First-principles data

Nb5Se2Sb2 [I4/m], random alloy / r2SCAN / mean first-shell distance R for Nb–Se pairs 2.71 angstrom / mean first-shell distance R for Nb–Sb pairs 2.84 angstrom
Al<sub>3</sub>O<sub>3</sub>N [R-3m], V<sub>O</sub> / DD-RSH-CAM / transition level ε(-/2-) measured from the VBM 7.05 eV / transition level ε(-/2-) measured down from the CBM 0.26 eV